First-principles data

Formula, Space group, Method, Formation energy from the elements [eV/atom]
Ca2 Ge1 Te3, No. 164, DFT-PBEsol, -1.08
Sr3AsCl3, Pm-3m, r²SCAN+D3(BJ), -2.40